Calculated properties

- FeGeTe (C2/m): r2SCAN net magnetic moment μ 0.0 μB/atom
- SnMo6S8 Chevrel phase: r²SCAN+rVV10 net magnetic moment μ 0.0 μB/atom